Pa-3 PtAs2(100) on Fm-3m RbF(100); r2SCAN+rVV10; work of separation W_sep: 0.243 J m⁻²; shortest interatomic distance across the interface: 3.49 Å; dipole potential step across the interface: 0.690 eV
cubic GeTe(100) with a face-centered cubic Au(100) overlayer; r2SCAN+rVV10 (remark: this method failed a lab check: work of separation); work of separation W_sep: 1.46 J m⁻²